compound & case & method & remark & result \\
\hline
Ga substituting for Hf near the a-HfO2/a-InGaZn4O7 interface & 6.0 Å into the amorphous HfO2 from interface 2, at a site bonded to 6 O, Fermi level at the VBM of amorphous InGaZn4O7, against α-Ga and hcp Hf & DFT (r2SCAN) & one site in one model; a charge may be bound only by the small cell; not checked against measurements & E^f (q = 0) 7.06 eV \\
P21/c monoclinic phase of HfO2 with Pr dopants at 18.8% of cation sites and charge-neutralizing O vacancies at 4.69% of sites & stress-free, one quasi-random Hf26Pr6O61 cell & DFT (r2SCAN) & - & εr^S (static, mean) 18.9; lowest principal static κ at fixed strain 16.6; intermediate principal component of the static permittivity tensor (clamped) 19.0; largest principal static relative permittivity ε^S 21.0 \\